Simulation summary

r²SCAN+rVV10 gives t-HfO2 (space group P42/nmc) with 6.25% Mo on the cation sublattice and 3.12% compensating cation vacancies per cation site (unstressed, disorder represented by a single Hf29Mo2O64 quasirandom cell) (remark: not checked against measurements; the tetragonal cell is distorted, and is tetragonal only on average) a Hill bulk modulus, BH of 192 GPa and a polycrystalline shear modulus in the Hill approximation of 56 GPa.

RPBE//rev-vdW-DF2 gives Ir(EtCp)(cod) adsorbed on Ir(111) precovered with 7.4 O per nm² (1.61 nm² cell, cod: 1,5-cyclooctadiene) (remark: the same calculation in rev-vdW-DF2 missed its lab check on clean surfaces; includes a transfer of charge that depends on the cell, and is probably overstated) an adsorption energy E_ads (negative = bound) of 0.29 eV.

RPBE ΔSCF on r²SCAN+rVV10 geometries gives a Cl atom (bonded to Ti of the surface; one of 2 alike) of the adsorbed product of the step HfCl3* → HfCl2* + Cl* (earlier: HfCl4 dissociates at its bond to Cl) on bare, unpassivated (100) TiN (θ = 0.86 nm⁻²) (remark: not checked against measurements; the product may have lower forms) a chemical shift of the chlorine 2p3/2 binding energy relative to chlorine bonded to hafnium in HfCl4 vapour, corrected by adding the work function of the adsorbate-free surface of -5.47 eV.

PBE0-D3(BJ)//ωB97X-D3(BJ) gives the gas-phase MoOCl4···AlH3 adduct formed prior to ligand exchange to MoH(O)Cl3 and AlH2Cl (singlet state) (remark: not checked against measurements) a relative enthalpy ΔH at 298 K (isolated reactants taken as zero) of -76.5 kJ mol⁻¹.

r2SCAN gives vacant O site in amorphous Ga–Zn oxide (Ga:Zn = 1:2) (156-atom supercell, sample 2, EF at the CBM, referenced to ½O2) (remark: a learned potential made the glass; not checked against measurements; corrected for the glass's own relaxation) a sum of the lowest formation energy and the long-range migration barrier, charge +2 of 4.22 eV.

RPBE//r²SCAN+rVV10 gives the reaction O-H* + AlCl3 → O-AlCl2* + HCl (first ligand exchange) on Si(100)-(2×1) fully terminated by H–Si–Si–OH dimers, all oriented the same way along the row (slab area 1.18 nm² per cell) (remark: not checked against measurements) a pre-reaction adsorption energy (negative = energetically favorable) of -0.79 eV, an energy of reaction ΔEr (reactants and products both separated) of -0.45 eV, an E(adsorbed products before desorption) − E(separated reactants) of -0.51 eV and a desorption energy of the gaseous byproduct of 0.05 eV.

ωB97M-V/SMD//B3LYP-D4 predicts that the third transition state in the aqueous cleavage of the Zr-O bond of Zr(OH)3-OZr(OH)3 (a cluster model of ZrO2) by HO2⁻ (keeping its O-O bond) (3 further explicit waters, etchant at 1 mol/L, a path on which the metal first binds the new group; at this point: Zr-O forms and H transfer) has a Wiberg bond index of the Zr–O bond to the leaving group of 1.02, an IAO atomic charge at the Zr centre of 1.74 e, an IAO charge on the leaving O of -0.85 e and a WBI of the forming Zr–O bond of 0.08.

r²SCAN+rVV10 predicts that tetragonal (P42/nmc) ZrO2 with Ge on 6.25% of the cation sites and uncompensated vacancies on 3.12% of the O sites (stress-free, one quasi-random Zr30Ge2O62 cell) (remark: this method missed its lab check) has a direction-averaged clamped-strain static permittivity of 39.7, a minimum principal static dielectric constant (clamped, constant strain) of 20.1, an intermediate principal static dielectric constant at constant strain of 46.3 and a highest principal static relative permittivity at constant strain of 52.8.

r2SCAN predicts that an O atom (bonded to 1 In, 1 Ga and 2 Zn; to 1 Ga and 3 Zn without the defect; 3.07 Å from the defect) at an O vacancy holding two H (charge 0; as two H on metals; the missing O was bonded to 2 In and 2 Zn; nearest metals Zn at 2.1 Å, Zn at 2.2 Å, In at 2.2 Å, In at 2.5 Å and Zn at 3.5 Å) in amorphous indium gallium zinc oxide with an atomic ratio of In:Ga:Zn = 1:1:2 (remark: such values missed their lab check; a learned potential made the glass) has a ¹⁷O C_Q of -2.58 MHz and an EFG asymmetry parameter η of 0.29.

r²SCAN+rVV10 predicts that tetragonal P42/nmc Hf0.5Zr0.5O2 co-doped with V on 6.25% of cation sites and N on 3.12% of anion sites (unstressed, disorder represented by a single Hf15Zr15V2O62N2 quasirandom cell) has a calculated density of 8.049 g/cm³.

PBEsol ΔSCF on r²SCAN geometries gives the (H_i + F_O) complex in hafnon (HfSiO4) (charge 0, atom: O with 1 Si at 1.65 Å and 2 Hf at 2.09 to 2.15 Å, 2.2 Å from the defect) (remark: such values missed their lab check) a binding-energy shift of the O 1s photoemission peak from its position in the defect-free material of -0.48 eV.

PBEsol gives oxygen-deficient Sc-doped rutile TiO2 (2 Ti-site Sc and 1 O vacancy in 8 f.u.) (lowest-energy configuration found, zero stress, space group Imm2, ideal rutile axes a ≤ b) (remark: the same calculation in PBEsol on the r2SCAN+rVV10 structure missed its lab check) an electronic contribution to the permittivity along a of 5.72, a relative permittivity at optical frequencies for E ∥ b of 5.72 and an optical dielectric constant along the c axis of 6.42.

r2SCAN predicts that a Zn atom (bonded to 4 O; 2.43 Å from the defect) at interstitial H (charge -1; as H on metal; nearest metals Ga at 1.6 Å, Zn at 2.0 Å, Zn at 2.4 Å, Ga at 3.1 Å and Zn at 3.1 Å) in amorphous InGaZnO4 (cooled at 3 K/ps) (remark: such values missed their lab check; a learned potential made the glass; usually not the lowest form at this charge) has a ⁶⁷Zn quadrupole coupling constant (C_Q) of 21.5 MHz and an EFG asymmetry parameter η of 0.40.

r²SCAN+rVV10 gives the band of the C-C stretch of CH bonded to two C (mixed with the bend of CH bonded to two C; the highest in wavenumber of 4 such; 2 modes per cell) at the reacting site after the step O-H* + SiPh(OMe)3 → O-SiPh(OMe)2* + MeOH on α-cristobalite SiO2(101) surface with 4.9 single silanol groups per nm² (supercell cross-section 1.6 nm²) (remark: such values missed their lab check in r2SCAN+rVV10; the product may have lower forms) a ν̃_harm of the band's lowest-wavenumber component of 1606 1/cm and a harmonic wavenumber of the highest mode in the band of 1630 1/cm.

scalar-relativistic CCSD(T) predicts that a pair of neutral Sr and Xe atoms in vacuum (lowest-energy state found, with respect to the isolated atoms) (remark: not checked against measurements) has an interaction energy ΔE_int at 0.4 Å of 5557.4 eV, an interaction energy ΔE_int at 0.45 Å of 3969.9 eV, an interaction energy ΔE_int at 0.5 Å of 2948.4 eV, an interaction energy ΔE_int at 0.6 Å of 1724.4 eV, an interaction energy ΔE_int at 0.7 Å of 1030.0 eV and an interaction energy ΔE_int at 0.8 Å of 629.6 eV.

PBE0-D4//rev-vdW-DF2 gives Ga(C7H13N)Cl2H(cr) (SMILES code C1CN2CCC1CC2 for C7H13N) (molecular crystal, space group Pbcm, 4 formula units per primitive cell) (remark: the same calculation in rev-vdW-DF2 missed its lab check on differences between like compounds) a sublimation energy excluding zero-point and thermal contributions of 106.6 kJ mol⁻¹, an enthalpy change on sublimation at 298 K of 101.9 kJ mol⁻¹ and a dispersion component (D4) of the static energy of sublimation of 90.8 kJ mol⁻¹.

LDA gives cubic zinc-blende Al0.75Sc0.25N with Ti substituted on 12.5% of the cation sites and 4.17% of the cation sites left vacant for charge compensation (unstressed, disorder represented by a single Al28Sc12Ti6N48 quasirandom cell) (remark: not checked against measurements) a relative energy with respect to the wurtzite phase of 126.2 meV per formula unit.

r2SCAN gives the 90° Shockley partial in InAs in F-43m (Burgers vector 1/6⟨112⟩, line along ⟨110⟩, glide plane (111), core structure: glide set, with the double-period reconstruction, dipole array with cores 21 Å apart) (remark: not checked against measurements) a shortest In-As bond length at the In core of 2.60 angstrom, a longest In–As bond length in the In dislocation core of 2.78 angstrom and a homonuclear In-In bond length, In core of 2.81 angstrom.

r²SCAN+rVV10 predicts that cubic zinc-blende Al0.67Sc0.33N with 16.7% of the cations substituted by Ga (unstressed, disorder represented by a single Al24Sc16Ga8N48 quasirandom cell) (remark: not checked against measurements) has a relative energy with respect to the wurtzite phase of 93.2 meV per formula unit.

B3LYP-D4/C-PCM predicts that the first transition state in the aqueous cleavage of the Si-O bond of SiH(OSiH3)2-OSiH3 (a cluster model of hydrogen silsesquioxane) by HF (3 further explicit waters, etchant at 1 mol/L, associative path; at this point: Si-F forms and H transfer) has a silicon–oxygen separation along the bond to the leaving group of 1.666 angstrom, a magnitude of the imaginary wavenumber of 158 1/cm, an interatomic distance r(Si-F) for the developing bond of 2.091 angstrom and an attack angle relative to the bond to the leaving group of 83 deg.

HSE06 predicts that a Cu_Hf center in ordered Hf0.5Zr0.5O2 in Pc, no. 7 (polar orthorhombic phase, Hf and Zr in alternate (001) planes, charge +1, spin 2, about C1 symmetry, nucleus: Cu with 6 O at 1.94 to 2.22 Å, part of the defect and with the most spin) (remark: transition-metal guests' couplings missed their lab check; this charge is never the stable one; a lower, rearranged state exists; the orbital term is left out, and may be large) has an anisotropic part (A∥ − A_iso)/2 of the ⁶³Cu hyperfine interaction of 9.76 MHz.

r²SCAN+rVV10 gives a free-standing (100) slab of tetragonal (P42/nmc) HfO2 with 8 cation layers (orientation given for a 3.6 × 3.6 × 5.2 Å bulk cell, uncapped film at its equilibrium in-plane lattice constants, areas referred to the as-cut film) (remark: this method missed its lab check; the film left that phase as it relaxed, and what it became depends on the search) a percentage change from bulk in the separation of cation layers 1 and 2 (labelled from the surface inwards, mean of upper and lower faces) of -38.8 %, a percentage change from bulk in the separation of cation layers 2 and 3 (labelled from the surface inwards, mean of upper and lower faces) of 45.6 %, a percentage change from bulk in the separation of cation layers 3 and 4 (labelled from the surface inwards, mean of upper and lower faces) of -31.9 % and a percentage change from bulk in the separation of cation layers 4 and 5 (labelled from the surface inwards, mean of upper and lower faces) of 41.8 %.

HSE06 on r²SCAN geometries predicts that an In atom (with a share of the trapped electrons; neighbours O at 2.04, 2.15, 2.28 and 2.29 Å; nearest metal In at 2.78 Å; 2.05 Å from the defect) at an O vacancy holding one H (charge -1; as H on metal; the missing O was bonded to 3 In and 1 Zn; nearest metals In at 2.0 Å, In at 2.1 Å, Zn at 2.3 Å, In at 2.5 Å and Zn at 3.3 Å) in amorphous indium gallium zinc oxide with an atomic ratio of In:Ga:Zn = 2:1:1 (remark: such values missed their lab check, which had only other elements; a learned potential made the glass; it may ionize in a larger cell; metals trap two of the electrons, and in HSE06 such forms are almost never as stable as charge +1; includes a lasting rearrangement of the glass; the sign means little, as η is near 1) has a ¹¹⁵In NQCC (C_Q) of -314 MHz and an EFG asymmetry parameter η of 0.98.

r²SCAN+rVV10//rev-vdW-DF2 predicts that CO adlayer/β-Mo2N(001) (Mo/N-terminated) (cell cross-section 1.08 nm^2) (remark: not checked against measurements) has a mean energy of adsorption per adsorbed species at 13.0 nm⁻² (more negative = stronger binding, zero = unbound) of -1.43 eV.

PBEsol on rescaled r²SCAN geometries (VASP) predicts that Te_Sb at the ISF on the (111) plane in AlSb in F-43m, no. 216 (net charge +1, measured from its energy in the bulk on whichever side of the polar fault is lower in energy) (remark: not checked against measurements; uncertain by about 0.005 eV from the potential step across the fault) has a segregation energy E_seg (negative if favourable) in locally hexagonal stacking, 0.5 Å from the fault centre on the anion-face side of -0.007 eV and an E_seg (hexagonal stacking, 3.1 Å from the fault midplane toward the cation face) of -0.006 eV.

r²SCAN + a Boltzmann size-effect model gives D022 Al3Nb in I4/mmm, no. 139 (D0_22 structure, (001) single crystal, in-plane transport perpendicular to [100], fully diffuse surface scattering (p = 0)) (remark: not checked against measurements; its bulk resistivity comes from a calculation that missed its lab check) a thin-film resistivity at 295 K and 5 nm thickness of 70.2 μΩ·cm, a thin-film resistivity at 295 K and 10 nm thickness of 49.8 μΩ·cm and a thin-film resistivity at 295 K and 20 nm thickness of 38.4 μΩ·cm.

ωB97M-V//ωB97X-D3(BJ) gives gaseous CFCFO (remark: not checked against measurements; a ground state's spin is unsure) an AEA of 2.33 eV.

rev-vdW-DF2//r²SCAN+rVV10 predicts that the reaction Hf* + 4 F* + 3 HCl(g) → Hf vacancy + HfFCl3(g) + 3 HF(g) at a top Hf atom (originally bonded to 6 F) on amorphous HfF4 (1.39 nm² cell) (remark: r2SCAN+rVV10 missed its lab check on which materials etch; one site of one small amorphous model) has an overall reaction energy per atom removed of 2.86 eV.

optB88-vdW//rev-vdW-DF2 predicts that scission of AlHBr* into AlBr* and H* on γ-TiAl(110) terminated by Al (remark: this method puts whole depositions too far uphill) has a reaction energy with each species adsorbed separately of -0.47 eV.

rev-vdW-DF2 gives surface-bound Al(CH3)I2 on aluminum-terminated Al3Ti(110) (remark: some starts fell apart, so it may be short-lived) an adsorption zero-point energy difference, adsorbed minus free state of 0 eV, a net atoms-in-molecules (AIM) charge of the adsorbate of -1.01 e, a ΔWF on adsorption, 1.4 nm² per adsorbate of 0.37 eV and an ω_max of the adsorbate (harmonic) of 3014 1/cm.

HSE06 on r²SCAN geometries gives an O atom (neighbours Zn at 1.96 Å (which has 4 O), Zn at 2.06 Å (4 O), In at 2.10 Å (6 O), In at 2.21 Å (7 O); H at 2.28 Å; 2.28 Å from the defect) at interstitial H (charge 0; as H on metal; nearest metals Zn at 1.7 Å, Zn at 2.0 Å, In at 2.9 Å, In at 3.0 Å and In at 3.2 Å) in amorphous indium gallium zinc oxide with an atomic ratio of In:Ga:Zn = 3:1:1 (remark: a learned potential made the glass; the structure isn't a minimum in HSE06; this form is never the stable one in HSE06) a s-channel spin population in the atom's projector augmented-wave sphere of 0.004 electrons and a p-projected spin density integrated over the atomic PAW sphere of 0.069 electrons.

r2SCAN gives an O atom (bonded to 2 In and 2 Zn; 3.72 Å from the defect) at interstitial H (charge -1; as a hydroxyl; nearest metals Zn at 2.3 Å, Zn at 2.3 Å, Zn at 2.4 Å, Zn at 2.5 Å and Zn at 2.7 Å) in amorphous In-Zn oxide (In:Zn = 1:3) (remark: such values missed their lab check; a learned potential made the glass; it may ionize in a larger cell; metals trap two of the electrons, and in HSE06 such forms are almost never as stable as charge +1; includes a lasting rearrangement of the glass) a ¹⁷O C_Q of -3.48 MHz and an EFG asymmetry parameter η of 0.64.